Formula & Symmetry & System & Method & Remark & Result & measured \\
\hline
EuCoRuSi₂ & I4̄m2, tetragonal & - & r²SCAN & - & compression modulus 113 GPa & - \\
SnHfBr₆ & C2/m, monoclinic & - & rev-vdW-DF2 & - & V/N 33.1 Å3/atom & - \\
CoAg & P3̄m1, trigonal & - & AM05 & - & N(E) within ~0.4 eV of EF 0.961 states/eV per atom; electron spin polarization in an energy window around EF -67.92 %; maximum local spin moment 1.761 Bohr magnetons & - \\
ordered In₀.₂₅Al₀.₇₅As₀.₇₅Sb₀.₂₅ & P3m1, trigonal & (112̄0) facet, 6.2-Å-thick slab & HSE & - & theoretical minimum direct energy gap 1.401 eV & - \\
pyrite-type SiN₂ & - & (110) facet, 6.3-Å-thick slab & GGA-PBEsol & - & E_vac − E_CBM 5.11 eV & - \\
CsKLiAlH₆ & F4̄3m, cubic & - & HSE & - & isotropic aggregate VS 2.309 km/s; θD^el 321.7 K & - \\
BaCuCoF₆ & C2, monoclinic & - & GGA-PBEsol & without LO-TO splitting & highest optical phonon frequency at Γ 445 cm-1 & - \\
Ti₂Mo₃Si₃ & C2/c, monoclinic & - & WC & - & N(E) within ~0.4 eV of EF 0.641 states/eV per atom & - \\
MgZr2Sn & I4/mmm & (100) surface, 8.6 Å film & r²SCAN & - & mean nearest-neighbour distance 3.046 Å; extent of the slab's atomic coordinates along the surface normal 6.705 Å; shortest nearest-neighbor distance 3.034 Å & - \\
BaCa₃Pd & - & (101̄0)-oriented film, ~14 Å thick, indexed on the ordered crystal's axes & GGA-PBEsol & - & unit cell dimension a 6.636 Å; cell length b 8.121 Å; mean nearest-neighbour distance 3.071 Å; z_max − z_min of the atomic positions 12.07 Å & - \\
TiNbCo8Al2 & P3m1 & - & r²SCAN & doubtful & unit cell dimension a 4.723 Å; lattice parameter c 7.647 Å & - \\
Ti₄Nb₃Pt₂ & P3̄m1, trigonal & (101̄0) facet, 7.7-Å-thick slab & HSE & - & theoretical band gap 0.00 eV & - \\
LaH2I & P-3m1 & - & rVV10 & - & average electron effective mass 1.04 mₑ & - \\
ordered Mg₀.₂₅Zn₀.₇₅O & P2₁/m, monoclinic & (010) facet, 4.5-Å-thick slab & r2SCAN+D3(BJ) & - & E_vac − E_CBM 4.57 eV & - \\
ordered YIr₂Ge₀.₅Si₁.₅ & P4̄m2, tetragonal & - & r2SCAN+SOC & - & N(E) within ~0.4 eV of EF 0.419 states/eV per atom & - \\
Sc₃Bi₂Se & C2/m, monoclinic & neutral bismuth vacancy (site 3 of 3), 36 atoms per supercell, pure elements as reference & HSE & doubtful: it includes the strain energy of another functional's geometry & E_form 2.94 eV & - \\
Sr₅Cu₂O₈ & I4/mmm, tetragonal & neutral nitrogen in an interstitial position, periodic cell with 45 atoms & vdW-DF-cx & doubtful & M_tot per cell 0.001 Bohr magnetons; maximum local spin moment 0.000 Bohr magnetons & - \\
Au₃Cu & P6₃/mmc, hexagonal & (101̄0) facet, 9.7-Å-thick slab & r2SCAN+SOC & - & theoretical band gap 0.00 eV & bulk Au3Cu (ordered L1_2, Pm-3m): band gap 0 eV (metallic, no gap) \\
MnGe2 & I4/mcm & (100) surface, 11.7 Å film & optB86b-vdW & - & theoretical band gap 0.00 eV & - \\
AgAlSe₂O₈ & C2/m, monoclinic & sulfur substitutional on selenium, 1-in-8 replacement & GGA-PBEsol & - & substitutional energy -3.19 eV & - \\
MoCo3 & Pmmn & (100) surface, 8.0 Å film & r²SCAN & doubtful & net magnetic moment μ 0.69 μB/atom & - \\
Hf₂SnS₅Se & Cm, monoclinic & two-dimensional (2D) nanosheet, number of layers: 2 & HSE06+D3(BJ) & - & theoretical minimum direct energy gap 2.004 eV & - \\
La2CoPtO6 & P21/c & neutral H interstitial, 40-atom cell, from the pure elements & GGA-PBEsol & - & E_form 0.47 eV & - \\
TaV₄Pd & Cmmm, orthorhombic & - & GGA-PBEsol & - & V/N 14.0 Å3/atom & - \\
TlSe-type InGaSe2 & I4/mcm & (100) surface, 12.2 Å film & r2SCAN+SOC & - & N(E) within ~0.2 eV of EF 0.166 states/eV per atom & - \\
Ta₆Ru₇ & R3̄m, rhombohedral & (101̄1) facet, 4.4-Å-thick slab & PET-MAD-S 1.6 (machine-learned potential) & - & specific surface energy 2.91 J m⁻² & - \\
Au3VSe4 & P-43m & neutral Au vacancy, 32-atom cell & r²SCAN & - & mean outward relaxation of the nearest neighbours around the defect -0.259 Å; maximum change in position of a host atom 0.260 Å & - \\
LaIrGe & P6₃/mmc, hexagonal & - & PET-OMAD-S (machine-learned potential) & without LO-TO splitting & highest optical phonon frequency at Γ 219 cm-1 & - \\
Ca₃Cu₂O₅ & Immm, orthorhombic & (010) facet, 3.8-Å-thick slab & r²SCAN & - & valence band maximum below the vacuum level 4.10 eV & - \\
Mg₂Y₃Sc & P4/mmm, tetragonal & (101) facet, 3.5-Å-thick slab & r²SCAN & - & specific surface energy 1.18 J m⁻² & - \\
Y₂Ni₂Cu₃ & C2/m, monoclinic & - & HSE & doubtful: it includes the strain energy of another functional's geometry & ΔEf -0.24 eV per atom & - \\
rhombohedral potassium niobate & R3m, rhombohedral & - & r2SCANh & - & theoretical widest band gap in the vicinity of the Fermi level 3.519 eV; theoretical ε(lowest unoccupied) − ε(highest occupied) 3.519 eV & - \\